Simulation summary

- α-cristobalite SiO2(101) with 4.9 single silanols per nm², reaction Y-O-H* + TiCl4 → Y-O-TiCl3* + HCl (next cycle's ligand exchange; following O-H* + YCp3 → O-Y(C5H5)2* + CpH and then O-Y(C5H5)2* + H2O → O-Y(C5H5)(OH)* + CpH and then O-Y(C5H5)(OH)* + H2O → O-Y(OH)2* + CpH; the grafted Y is bonded to three O and one OH of the surface), 1.63 nm² cell: r2SCAN+rVV10 (remark: this method missed its lab check on barriers; a surface group had already gained or lost an atom, unlike in the equation; the starting fragment isn't quite the equation's) activation barrier (from the adsorbed state) 0.85 eV, transition-state energy (relative to the separated reactants) -1.19 eV, reverse barrier (from the adsorbed products) 0.24 eV, overall barrier (largest rise from any state to a later one, desorption included) 1.03 eV